First-principles data

BaPdNiGa in R3m by PBEsol -> room-temperature resistivity 27.3 uOhm cm
Cd3Zn3S2Te4 in P3m1 by CAM-B3LYP -> computed lowest direct band-gap energy E<sub>dir</sub> 3.385 eV, Hill-averaged shear modulus G<sub>H</sub> 20.66 GPa, Young's modulus (Voigt–Reuss–Hill average) 54.46 GPa, elastic tensor component C<sub>11</sub> 74.67 GPa, elastic tensor component C<sub>12</sub> 38.26 GPa, elastic tensor component C<sub>13</sub> 30.71 GPa
AlW<sub>2</sub>Ti in Imm2 by HSEsol -> DOS within ~0.4 eV of E<sub>F</sub> 0.459 states/eV per atom
ordered SnS<sub>0.5</sub>Se<sub>0.5</sub> in I4<sub>1</sub>/amd, in the unit cell of Pb<sub>2</sub>SSe by WC -> computed VBM–CBM gap 0.00 eV
rhombohedral Al<sub>4</sub>C<sub>3</sub>, -0.75% biaxial strain parallel to (11-20) by HSE06 -> computed lowest direct band-gap energy E<sub>dir</sub> 2.903 eV
RbPSSe<sub>2</sub> in Immm by r2SCAN (remark: doubtful) -> direction-averaged hole mass m<sub>h</sub> (harmonic mean) 0.846 m0
ordered Hf<sub>0.5</sub>Zr<sub>0.5</sub>NbV<sub>2</sub>Ge<sub>2</sub> in I4mm by HISS -> V/N 15.6 Å³/atom
Zr<sub>3</sub>S<sub>2</sub>Se<sub>4</sub> in R3 by LDA -> direction-averaged hole mass m<sub>h</sub> (harmonic mean) 0.576 m0
SrMgCd5 in I-4m2 by PET-MAD-S 1.6 (machine-learned potential) -> B<sub>0</sub> 46 GPa
PdRh<sub>2</sub>Pt in I-4m2 by r2SCAN -> V/N 14.4 Å³/atom
MgSnO<sub>2</sub> in I4mm by HSE06+BSE -> 589 nm refractive index with excitonic contributions included 2.340
ordered Hf<sub>0.25</sub>Zr<sub>0.25</sub>Ti<sub>0.5</sub>NiGe in Pm, [010], [001] shear strain component = +2.25% by PBEsol -> frequency of the lowest Γ-point optical mode (negative values denote imaginary frequencies) 111.5 cm-1
Sr<sub>2</sub>Au<sub>4</sub>ZnGaIn<sub>2</sub> in C222 by HISS -> DOS within ~0.2 eV of E<sub>F</sub> 0.399 states/eV per atom
Y<sub>2</sub>Ag<sub>2</sub>Ga in Cmmm, in the unit cell of Y<sub>2</sub>Cu<sub>2</sub>Ga by TM -> computed VBM–CBM gap 0.00 eV
InGaPAs in P2221 by HSE06 -> computed VBM–CBM gap 1.18 eV
ordered Ba<sub>0.5</sub>Ca<sub>0.5</sub>AuAg in P-3m1 by r2SCAN -> V/N 25.7 Å³/atom